First-principles data

crystal, symmetry, functional, result
monoclinic GaAuV, C2/m, r²SCAN, per-atom electron population of the occupied V(3d) states 4.0; normalized first moment of the occupied V 3d projected density of states about E_F -1.67 eV; per-atom electron population of the occupied Au(5d) states 9.5; normalized first moment of the occupied Au 5d projected density of states about E_F -5.50 eV; per-atom electron population of the occupied Ga(4s) states 1.3; normalized first moment of the occupied Ga 4s projected density of states about E_F -7.04 eV
In2Sn, C2/m, r²SCAN, per-atom electron population of the occupied Sn(5p) states 2.4; normalized first moment of the occupied Sn 5p projected density of states about E_F -2.87 eV
monoclinic C₁₀H₄N₄S₂, P2₁/c, r2SCAN+rVV10, per-atom electron population of the occupied S(3p) states 3.1; mean energy of the filled sulfur 3p states measured from the valence band edge -4.01 eV
monoclinic In₃ScLi₄Si₈O₂₄, P2, r²SCAN, per-atom electron population of the occupied Sc(3d) states 1.1; mean energy of the filled scandium 3d states measured from the valence band edge -2.73 eV; per-atom electron population of the occupied In(5s) states 0.5; mean energy of the filled indium 5s states measured from the valence band edge -5.19 eV; per-atom electron population of the occupied In(5p) states 0.7; mean energy of the filled indium 5p states measured from the valence band edge -3.50 eV
trigonal ScNi₂Ac₃O₉, P3̄m1, r2SCAN+U, per-atom electron population of the occupied Ac(5f) states 0.4; normalized first moment of the occupied Ac 5f projected density of states about E_F -2.70 eV; per-atom electron population of the occupied O(2p) states 4.8; normalized first moment of the occupied O 2p projected density of states about E_F -2.67 eV
hexagonal Zn₅Ba, P6/mmm, r²SCAN, per-atom electron population of the occupied Ba(5p) states 6.0; normalized first moment of the occupied Ba 5p projected density of states about E_F -13.46 eV; per-atom electron population of the occupied Zn(3d) states 10; normalized first moment of the occupied Zn 3d projected density of states about E_F -7.46 eV
orthorhombic GaCu₄Ge, Imma, r²SCAN, per-atom electron population of the occupied Ge(4s) states 1.6; normalized first moment of the occupied Ge 4s projected density of states about E_F -8.77 eV; per-atom electron population of the occupied Ge(4p) states 3.2; normalized first moment of the occupied Ge 4p projected density of states about E_F -4.33 eV
hexagonal PdSmAs, P6₃mc, r²SCAN, per-atom electron population of the occupied As(4p) states 3.9; normalized first moment of the occupied As 4p projected density of states about E_F -3.78 eV
monoclinic TlRbCs₂F₄, P2/m, r²SCAN, per-atom electron population of the occupied Cs(5p) states 5.9; mean energy of the filled cesium 5p states measured from the valence band edge -6.45 eV; per-atom electron population of the occupied Rb(4p) states 6.0; mean energy of the filled rubidium 4p states measured from the valence band edge -8.60 eV; per-atom electron population of the occupied Tl(6s) states 1.8; mean energy of the filled thallium 6s states measured from the valence band edge -2.57 eV
Tl2ZrF6, P42/mnm, r²SCAN, per-atom electron population of the occupied F(2p) states 5.6; mean energy of the filled fluorine 2p states measured from the valence band edge -2.79 eV
tetragonal Ni₂EuSi₂, I4/mmm, r²SCAN, per-atom electron population of the occupied Si(3p) states 2.9; normalized first moment of the occupied Si 3p projected density of states about E_F -3.32 eV
monoclinic Sn₅GaTe₆, C2/m, r2SCAN+rVV10, per-atom electron population of the occupied Ga(4s) states 1.7; normalized first moment of the occupied Ga 4s projected density of states about E_F -4.63 eV; per-atom electron population of the occupied Ga(4p) states 1.5; per-atom electron population of the occupied Sn(5s) states 1.8; normalized first moment of the occupied Sn 5s projected density of states about E_F -6.26 eV; per-atom electron population of the occupied Sn(5p) states 2.0